First-principles data

At the DFT (PBEsol) level, Sn4Ge3Si5 in Cm, No. 8 ((100) biaxial strain, ε = +3%) shows a distance from germanium to the furthest atom in its first coordination sphere of 2.700 angstrom and a perpendicular strain ε⊥ along the (100) normal of -2.754 %.
At the DFT (PBEsol) level, manganese telluride in Cmcm, No. 63 ((001) biaxial strain, ε = +1.5%) shows a distance from tellurium to the furthest atom in its first coordination sphere of 2.865 angstrom and a perpendicular strain ε⊥ along the (001) normal of -1.435 %.
According to DFT (PBEsol), an isolated sheet of Zn2PCl (same cell size and shape as Zn2PBr) has a mean nearest-neighbour distance of 2.333 angstrom, a thickness d from the bottommost to the topmost atom of 3.452 angstrom and an average distance from the Cl site to its 3 nearest neighbors of 2.545 angstrom.
At the DFT (PBE) level, Ba2SrZr3O9 in Cmmm, No. 65 shows a me* of 0.48 m₀.
According to PBE+D3(BJ), Ga4TeSe3 in P3m1, No. 156 (uniaxial [11-20] strain of +2.4%) has a direction-averaged hole mass mh (harmonic mean) of 0.116 m₀, an energy difference ΔE with respect to the unstrained lattice of 3.298 meV per atom and an applied uniaxial stress (σ > 0 for tension) of 1.757 GPa.
According to DFT (PBEsol), GeSi3O8 in C2 has an atomic volume of 14.8 Å3/atom.
At the DFT (PBE) level, KLiH2Te2 in Pm, No. 6 (+1.6% [001] uniaxial strain, lateral dimensions fixed) shows a me* of 0.52 m₀.
At the WC level, AlBP2 in P3m1, No. 156 shows a calculated energy band gap of 0.44 eV.
At the DFT (PBEsol) level, LiCr2O4 in Fd-3m shows an atomic volume of 9.7 Å3/atom.
According to r2SCAN meta-GGA, an isolated sheet of triniobium octaiodide has a WF of 4.20 eV.
At the SevenNet-0 (machine-learned potential) level, LaYTi2Se6 in Fm-3m, No. 225 shows a frequency of the lowest Γ-point optical mode (negative values denote imaginary frequencies) of -107.0 cm-1.
At the r2SCAN meta-GGA level, Hf2NbTiO8 in P-42m, No. 111 (remark: doubtful: the run may have ended in a false, metastable or unconverged electronic or spin state) shows a net magnetization of 0.00 μB/atom.
According to bond-order (force field), Cd3Se2Te in Cmc2_1, No. 36 ((010) biaxial strain, ε = +1%) has an energy difference ΔE with respect to the unstrained lattice of 1.561 meV per atom and an average in-plane stress (tensile positive) of 0.822 GPa.
According to MACE-MPA-0 (machine-learned potential), TiSi in Cmmm (+1% biaxial strain in the (010) plane, other dimensions held) has a frequency of the lowest Γ-point optical mode (negative values denote imaginary frequencies) of 141.4 cm-1.
At the DFT (PBEsol) level, Rb4MoS4 in P-43m, No. 215 shows a net magnetization of 0.22 μB/atom.
According to DFT (PBEsol), MgSc2O4 in Fd-3m, No. 227 has a calculated energy band gap of 3.89 eV.